DFT results

| crystal | symmetry | case | theory | result |
|---|---|---|---|---|
| KNaCuAsSe4 | I-4 | - | r²SCAN+rVV10 | density 4.14 g/cm³; energy above competing phases 12 meV/atom; cohesive energy 3.17 eV/atom |
| Nb4Fe5Sb4 | P-43m | - | r²SCAN | volume 17 Å³/atom |
| ScZrNbMoC4 | P3m1 | - | r²SCAN | density 6.67 g/cm³; cohesive energy 7.15 eV/atom; states at Fermi level 0.235 per eV per atom |
| Sn2SbAs | R-3m | - | GGA-PBEsol | density 7.01 g/cm³; energy above competing phases 22 meV/atom; states at Fermi level 0.39 per eV per atom |
| Pd5BH4 | R-3m | - | r²SCAN | shear modulus 25 GPa; Young's modulus 72 GPa |
| KMg2Bi2 | I4/mmm | - | r²SCAN+rVV10 | density 5.29 g/cm³; energy above competing phases 44 meV/atom; cohesive energy 2.37 eV/atom; states at Fermi level 0.57 per eV per atom |
| Ca3PbSe4 | I4/mmm | - | r²SCAN+rVV10 | shear modulus 34 GPa; Young's modulus 84 GPa |
| Cu3NiPd2O6 | Pmna | - | r²SCAN | shear modulus 43 GPa; Young's modulus 120 GPa |
| (20-21)-oriented Ti2NbC2N surface | P6_3/mmc | - | GGA-PBEsol | surface energy 2.7 J/m2 |
| Mg5In2Ga | I4/mcm | - | LDA | volume 21 Å³/atom |
| Sc2Pt2BiSb | F-43m | - | HSE | calculated least direct gap 0.47 eV; calculated band gap with spin-orbit coupling 0.30 eV; density 10.27 g/cm³; energy above competing phases 3 meV/atom |
| V3Co2PN | P4/mmm | - | r²SCAN | shear modulus 89 GPa; Young's modulus 234 GPa |
| (112)-oriented Ba3La2Te10 surface | I4/mmm | - | r²SCAN+rVV10 | work function 4.3 eV |
| GeSb2Te | R3m | temperature: 600, bands: hse06, carriers: electrons, doping: 19 | perturbation theory (r²SCAN) | electronic permittivity, as AMSET was given it 22.9 |
| wurtzite BeSe | P63mc | (10-10) surface | r²SCAN+rVV10 | surface energy 0.7 J/m2 |
| ZnHfN2 | P3m1 | - | HSE | calculated band gap 3.4 eV |